Formula, Case, Theory, Remark, Result
A-type La2O3, "substitutional F impurity at the O site (FO), Wyckoff 1a site, coordinated by 6 La and 6 O, mean neighbour distance 2.94 Å", r²SCAN with HSE06 band edges, a lower state may be missing; a further charge may be stable; this method missed its lab check, highest stable charge 1 e
"loss of one O atom from adsorbed OSiO to the surface, forming SiO* and O*, on Si-terminated TaSi2(10-12)", -, harmonic transition-state theory on optB88-vdW//rev-vdW-DF2, the same calculation in rev-vdW-DF2 missed its lab check on barriers; the surface itself rearranges, "log10 of the backward rate constant in s⁻¹ (300 °C, per site at unit coverages) 5.3"
third transition state in the aqueous cleavage of the Si-Si bond of Si(SiH3)2(OH)-SiH3 (a cluster model of silicon) by water (helped by NH3), "3 further explicit waters, etchant at 1 mol/L, associative path; at this point: H transfer", ωB97M-V/SMD//B3LYP-D4, -, intrinsic atomic orbital charge on the central Si 1.03 e; intrinsic atomic orbital charge on the leaving Si -0.05 e
the gas-phase ligand exchange SnCl2 + AlH3 → SnHCl + AlH2Cl, -, ωB97X-D3(BJ), -, Sn-H distance (new bond in the first product) 1.77 Å; Sn-H Mayer bond order (new bond in the first product) 0.96; Hirshfeld charge on the Sn in the first product 0.39 e; Al-Cl distance (new bond in the second product) 2.10 Å; Al-Cl Mayer bond order (new bond in the second product) 1.18; Hirshfeld charge on the Al in the second product 0.52 e